{"compound": "MnRhPdGe", "space_group": "#119", "method": "r²SCAN", "average net Bader charge per Mn atom [e]": 0.91, "average net Bader charge per Rh atom [e]": -0.63, "average net Bader charge per Pd atom [e]": -0.51, "average net Bader charge per Ge atom [e]": 0.23}
{"compound": "K2LiCuCl6", "space_group": "#14", "method": "r²SCAN+rVV10", "average net Bader charge per K atom [e]": 0.87, "average net Bader charge per Li atom [e]": 0.91, "average net Bader charge per Cu atom [e]": 1.05, "average net Bader charge per Cl atom [e]": -0.62}